Calculated properties

[DFT (r2SCAN)] orthorhombic Ta₃MoNi₂(101) surface (Fmm2), no spin: surface energy = 2.93 J/m²